Q: What does optB88-vdW+U give for Pu2O2S (P-3m1) (+2.4% uniaxial strain along [0001])?
A: The net spin moment is 2.00 μB per atom.

Q: What does DFT-LDA give for LiPt2Zr (P4/mmm, no. 123) (constrained to the LiNbPt2 lattice) (remark: doubtful)?
A: The average v_F is 5.909 10⁵ m/s.

Task: estimate the MACE-MPA-0 (machine-learned potential) result for ZnSc2CSn (P4/mmm).
Answer: heat of formation -0.47 eV atom⁻¹

Q: What does HSE06 hybrid DFT give for AlAu6Y2 (C2/m, no. 12)?
A: The computed electronic band gap is 0.00 eV.

Task: estimate the PET-OMAD-S (machine-learned potential) result for C2Cr3N3Ta2 (P3m1, no. 156) ((0001) biaxial strain, ε = -0.75%).
Answer: V/N 9.1 Å³/atom

Q: What does PBE0 give for C16H4Cl4N4 (P-1, no. 2)?
A: The computed smallest valence-to-conduction band gap at the same k-point is 3.012 eV.

Task: estimate the SevenNet-l3i5+D3(BJ) (machine-learned potential) result for CF2La2 (R-3m, no. 166) (remark: without LO-TO splitting).
Answer: highest Γ-point phonon frequency 461 cm⁻¹

Task: estimate the SOGGA result for N3Ta2Ti2 (I4/mmm, no. 139).
Answer: V/N 11.0 Å³/atom

Q: What does HSE06 hybrid DFT give for Ba2O6SrW (C2/m, no. 12) ((010) biaxial strain, ε = +0.75%)?
A: The lattice constant a is 10.51 angstrom, the b is 5.997 angstrom, the c is 6.176 angstrom, the ρ is 6.681 g/cm3, the ⟨d_NN⟩ is 2.134 angstrom and the minimum distance from O to its nearest neighbors is 1.928 angstrom.

Q: What does BEEF-vdW give for Ge2PbSn (Cm, no. 8)?
A: The computed electronic band gap is 0.00 eV.

Q: What does DFT (PBEsol) give for BaPd2Zn5 (Immm)?
A: The V/N is 18.7 Å³/atom.

Q: What does DFT-LDA give for skutterudite As12LaOs4?
A: The computed electronic band gap is 0.00 eV.
When it is measured, the band gap is 0 eV (filled skutterudite, a metal, no gap).

Q: What does r²SCAN+D3(BJ) give for F3GeH (P63, no. 173) (pressure: 8 GPa)?
A: The V/N is 10.2 Å³/atom.

Task: estimate the SCAN+rVV10 result for AgAlZrSe4 (I-4).
Answer: conduction-band effective mass 0.83 m0

Task: estimate the GW (G0W0 from PBEsol) result for InSe (Pm-3m) (on the lattice of InTe).
Answer: computed electronic band gap 0.00 eV
Experimentally, unstrained InSe (phase not stated) has a band gap of 1.3 eV (300 K).

Task: estimate the DFT (PBEsol) result for Al2GaZr (P4/mmm, no. 123).
Answer: bulk elastic modulus 106 GPa

Task: estimate the mBEEF result for InPbTe2 (P4/mmm, no. 123) (remark: doubtful).
Answer: average v_F 5.811 10⁵ m/s

Q: What does HSE06 hybrid DFT give for CaInSn (P63/mmc, no. 194) (pressure: 0.5 GPa)?
A: The V/N is 26.7 Å³/atom.

Q: What does DFT (PBEsol) give for F9FeTi2 (P-3m1, no. 164)?
A: The lowest optical phonon frequency at Γ (imaginary shown as negative) is 84.87 cm⁻¹.

Q: What does r2SCAN meta-GGA give for Cd5ZnSSe5 (P3m1) (-3% biaxial strain in the (0001) plane, other dimensions held)?
A: The directionally averaged hole effective mass (harmonic mean) is 0.309 m0 and the mean in-plane stress (negative in compression) is -3.943 GPa.

Q: What does r2SCAN meta-GGA give for Al3Fe2Mn (Cmmm, no. 65) (constrained to the MnFe2Ga3 lattice)?
A: The net spin moment is 1.12 μB per atom.

Q: What does MACE-MPA-0 (machine-learned potential) give for BaO4Pb3 (P-62c, no. 190)?
A: The V/N is 22.5 Å³/atom.

Q: What does BEEF-vdW give for In4NAsBi2 (P3m1)?
A: The N(E) within ~0.2 eV of E_F is 0.326 states/eV per atom.

Task: estimate the AM05 result for PbSe5Zn4 (I-4m2, no. 119) (remark: doubtful: it includes the strain energy of another functional's geometry).
Answer: heat of formation -0.56 eV atom⁻¹

Q: What does r2SCAN meta-GGA give for BMn6Si2 (P-62m, no. 189) (↑↓↑↓ spin stacking of (0001) planes)?
A: The lattice constant a is 6.319 angstrom, the c is 2.911 angstrom, the ρ is 6.541 g/cm3 and the ⟨d_NN⟩ is 2.286 angstrom.

Task: estimate the r²SCAN+D4 result for AsGa3In3NP4 (P1, no. 1) ((010) biaxial strain, ε = +1.5%).
Answer: V/N 21.6 Å³/atom

Task: estimate the PET-MAD-S 1.6 (machine-learned potential) result for BRu6Sc2 (Fm-3m, no. 225).
Answer: lowest optical phonon frequency at Γ (imaginary shown as negative) 28.12 cm⁻¹

Task: estimate the r²SCAN+D3(BJ) result for Mg2S4Si (P-3m1, no. 164) (-2% axial strain in the [11-20] direction).
Answer: directionally averaged hole effective mass (harmonic mean) 1.202 m0

Task: estimate the GLLB-SC result for CdHgMgSe3 (P3m1, no. 156).
Answer: conduction-band effective mass 0.09 m0

Q: What does r2SCAN meta-GGA give for Cu4Hg5Mn (P4/mmm, no. 123) ((001) biaxial strain, ε = -2.4%)?
A: The strain perpendicular to the (001) plane is 3.749 %.

Task: estimate the PBEsol+DMFT result for AlCo2W (Fm-3m, no. 225) (constrained to the TaCo2Al lattice).
Answer: largest lasting magnetic moment of any d shell in the paramagnetic regime 0.606 Bohr magnetons, largest instantaneous d-electron local moment 1.496 Bohr magnetons and quasiparticle mass enhancement factor m*/m_b 1.907

Task: estimate the PET-OMat-S (machine-learned potential) result for RbMnBiCl6 (P312).
Answer: lowest optical phonon frequency at Γ (imaginary shown as negative) 33.56 cm⁻¹